First-principles data

HSE predicts that Nd4PoTe5 (Pmc2_1) (remark: 4f levels left out) has a calculated band gap of 0.36 eV.
HSE gives GdAl23Si6O48 (Pm) a calculated band gap of 6.38 eV.
HSE06+D3 predicts that Pb3Ti2O7 (Cmc21) has a calculated band gap of 3.42 eV.
r²SCAN predicts that Ba3H5I (Cmcm) has a calculated band gap of 2.99 eV.